First-principles data

| formula | space group | case | functional | remark | result | observed |
|---|---|---|---|---|---|---|
| Cd5Sr | #191 | - | DFT (PBEsol) | - | density ρ 7.330 g/cc; average distance from each atom to its closest neighbor 3.001 Å; unit cell dimension a 4.903 Å; cell length c 7.069 Å; mean distance between the Cd site and its first-shell neighbors 3.247 Å | - |
| TaLaBa2O6 | #225 | - | r2SCAN meta-GGA | - | density ρ 6.973 g/cc; average distance from each atom to its closest neighbor 2.245 Å; unit cell dimension a 8.697 Å; ⟨d⟩ from the La site to its 6 NNs 2.357 Å | - |
| SnCdPbTe3 | #156 | - | r2SCAN meta-GGA | - | density ρ 7.167 g/cc; average distance from each atom to its closest neighbor 3.131 Å; unit cell dimension a 4.486 Å; cell length c 10.91 Å; ⟨d⟩ from the Te site to its 6 NNs 3.167 Å | - |
| MoHg3N4 | #31 | - | r2SCAN meta-GGA | - | density ρ 9.836 g/cc; average distance from each atom to its closest neighbor 2.005 Å; unit cell dimension a 7.013 Å; lattice parameter b 6.089 Å; cell length c 5.960 Å; ⟨d⟩ from the Hg site to its 4 NNs 2.306 Å | - |
| CdHgS2 | I-42d | - | r2SCAN meta-GGA | - | density ρ 6.091 g/cc; average distance from each atom to its closest neighbor 2.550 Å; unit cell dimension a 5.897 Å; cell length c 11.83 Å; ⟨d⟩ from the Cd site to its 4 NNs 2.544 Å | - |
| Al2CdSe4 | #121 | - | r2SCAN meta-GGA | - | density ρ 4.433 g/cc; average distance from each atom to its closest neighbor 2.448 Å; unit cell dimension a 5.491 Å; cell length c 11.98 Å; ⟨d⟩ from the Cd site to its 4 NNs 2.642 Å | Al2CdSe4 (tetragonal, chalcopyrite type, I-4): density 4.54 g/cm³ (calculated from X-ray cell) |
| SiAs | R-3m | - | r²SCAN+D3(BJ) | - | density ρ 3.784 g/cc; average distance from each atom to its closest neighbor 2.345 Å; mean interatomic distance between silicon and its 4 nearest neighbouring atoms 2.358 Å | SiAs (C2/m): density 3.76 g/cm³ |
| Al8As3N5 | I-4m2 | - | r2SCAN meta-GGA | - | density ρ 3.716 g/cc; average distance from each atom to its closest neighbor 2.021 Å; unit cell dimension a 6.792 Å; cell length c 9.893 Å; mean interatomic distance between arsenic and its 4 nearest neighbouring atoms 2.342 Å; mean interatomic distance between nitrogen and its 4 nearest neighbouring atoms 1.982 Å | - |
| Ti3Sn | Pm-3m | +0.8% biaxial strain in the (001) plane | r2SCAN meta-GGA | - | density ρ 6.051 g/cc; average distance from each atom to its closest neighbor 2.932 Å; smallest first-neighbour distance of tin 2.932 Å; longest Sn–neighbour distance in the first coordination sphere 2.961 Å; ε_zz (z normal to the (001) plane) -1.216 % | unstrained Ti3Sn (P63/mmc): density 6 g/cm³ |
| Zr3La | #65 | - | DFT (PBEsol) | - | density ρ 7.097 g/cc; average distance from each atom to its closest neighbor 3.185 Å; unit cell dimension a 6.370 Å; lattice parameter b 9.434 Å; cell length c 3.213 Å; ⟨d⟩ from the Zr site to its 12 NNs 3.245 Å | - |
| Ga2AlSb3 | P3m1 | - | HSE06 hybrid DFT | - | density ρ 5.062 g/cc; average distance from each atom to its closest neighbor 2.660 Å; unit cell dimension a 4.336 Å; cell length c 21.43 Å; ⟨d⟩ from the Sb site to its 4 NNs 2.663 Å | - |
| Ga2La4N | #139 | - | DFT (PBEsol) | - | density ρ 6.263 g/cc; average distance from each atom to its closest neighbor 2.660 Å; unit cell dimension a 5.054 Å; cell length c 14.72 Å; mean distance between the La site and its first-shell neighbors 2.522 Å | - |
| WAlSe3S | Amm2 | - | r2SCAN meta-GGA | - | density ρ 6.092 g/cc; average distance from each atom to its closest neighbor 2.393 Å; unit cell dimension a 3.529 Å; lattice parameter b 8.967 Å; cell length c 8.266 Å; mean interatomic distance between sulfur and its 3 nearest neighbouring atoms 2.349 Å | - |
| Ba2Au4ZnGaIn2 | C222 | - | r2SCAN meta-GGA | - | density ρ 9.577 g/cc; average distance from each atom to its closest neighbor 2.893 Å; lattice parameter b 11.78 Å; mean interatomic distance between zinc and its 4 nearest neighbouring atoms 2.766 Å; mean interatomic distance between gallium and its 4 nearest neighbouring atoms 2.729 Å | - |
| Al3Ir2Sc | #191 | - | r2SCAN meta-GGA | - | density ρ 8.710 g/cc; average distance from each atom to its closest neighbor 2.618 Å; unit cell dimension a 5.264 Å; cell length c 4.054 Å; ⟨d⟩ from the Sc site to its 18 NNs 3.228 Å | - |
| Cd2Ir3Zr2 | #166 | - | r2SCAN meta-GGA | - | density ρ 12.37 g/cc; average distance from each atom to its closest neighbor 2.736 Å; unit cell dimension a 4.588 Å; ⟨d⟩ from the Cd site to its 11 NNs 3.018 Å | - |
| BaMgAs2 | P-6m2 | - | r2SCAN meta-GGA | - | density ρ 4.589 g/cc; average distance from each atom to its closest neighbor 2.790 Å; unit cell dimension a 4.481 Å; cell length c 6.482 Å; ⟨d⟩ from the Mg site to its 6 NNs 2.876 Å | - |
| In2Ga4N2Sb3As | #1 | - | r2SCAN meta-GGA | - | density ρ 5.990 g/cc; average distance from each atom to its closest neighbor 2.212 Å; unit cell dimension a 6.880 Å; lattice parameter b 6.909 Å; cell length c 6.922 Å; mean interatomic distance between antimony and its 4 nearest neighbouring atoms 2.674 Å | - |
| Sn2MnO4 | P42/mbc | - | r2SCAN meta-GGA | not the ground state | density ρ 5.820 g/cc; average distance from each atom to its closest neighbor 1.963 Å; unit cell dimension a 8.384 Å; cell length c 5.786 Å; ⟨d⟩ from the Mn site to its 6 NNs 1.920 Å | - |
| HfHgN2 | #166 | - | r2SCAN meta-GGA | - | density ρ 11.30 g/cc; average distance from each atom to its closest neighbor 2.086 Å; unit cell dimension a 3.333 Å; cell length c 18.66 Å; ⟨d⟩ from the Hg site to its 2 NNs 2.048 Å | - |
| ZrCaF6 | #67 | - | r2SCAN meta-GGA | - | density ρ 3.979 g/cc; average distance from each atom to its closest neighbor 2.108 Å; unit cell dimension a 7.502 Å; lattice parameter b 10.55 Å; cell length c 5.172 Å; ⟨d⟩ from the Ca site to its 10 NNs 2.553 Å | - |
| Mg2Sb2SeS3I2 | #8 | - | r2SCAN meta-GGA | - | density ρ 4.540 g/cc; average distance from each atom to its closest neighbor 2.618 Å; unit cell dimension a 13.41 Å; lattice parameter b 3.981 Å; cell length c 9.898 Å; angle between the a and c axes of the conventional cell 93.14 ° | - |
| MgAgAsO4 | Cmcm | - | r2SCAN meta-GGA | - | density ρ 5.337 g/cc; average distance from each atom to its closest neighbor 1.820 Å; unit cell dimension a 5.525 Å; lattice parameter b 8.984 Å; cell length c 6.797 Å; ⟨d⟩ from the Mg site to its 6 NNs 2.168 Å | - |
| HgCd3Sb4As3P | #160 | - | r2SCAN meta-GGA | - | density ρ 7.055 g/cc; average distance from each atom to its closest neighbor 2.785 Å; unit cell dimension a 7.750 Å; cell length c 17.38 Å; mean interatomic distance between arsenic and its 6 nearest neighbouring atoms 2.846 Å; mean interatomic distance between phosphorus and its 6 nearest neighbouring atoms 2.793 Å | - |